1. GaAl2NP2 (Imm2): hybrid DFT (HSE06) bulk modulus B 111 GPa
2. GeMn2Rh3 (P-3m1): MACE-MPA-0 (machine-learned potential) bulk modulus B 207 GPa
3. CaZrNb2O8 (I-4m2): DFT-PBEsol bulk modulus B 141 GPa
4. MoNb2Ni (P4/mmm): DFT-PBEsol bulk modulus B 216 GPa
5. Ir5Pt (Cmmm): DFT-PBEsol bulk modulus B 368 GPa
6. Ba2BiIrO6 (P-1): MACE-MPA-0 (machine-learned potential) bulk modulus B 118 GPa
7. Zn2SiO4 (P-3m1): DFT-PBEsol bulk modulus B 139 GPa
8. Al5Rh4Ta (P4/mmm): MACE-MPA-0 (machine-learned potential) bulk modulus B 200 GPa